Computed values

RbLiF2 (Cmcm) | r²SCAN (remark: without LO-TO splitting) | highest zone-center phonon: 521 cm-1
rhombohedral ordered In<sub>0.25</sub>Ga<sub>0.25</sub>Al<sub>0.5</sub>N (R-3m), under uniaxial strain of -1% in the [0001] direction | r²SCAN (remark: without LO-TO splitting) | highest zone-center phonon: 755 cm-1